Calculated properties

* FeRb3O3 (C2/m), point defect N(O) (5-fold site), 1-in-12 replacement: r2SCAN net spin moment of the cell 1 μB, largest spin moment on one atom 3.674 μB
* ilmenite-type ZnGeO3 (R-3), W substituting for Zn, 1 in 8: r2SCAN (remark: doubtful: the moment doesn't fit the electron count, so bands are partly filled on this k-mesh) net spin moment of the cell 2.963 μB, largest spin moment on one atom 1.688 μB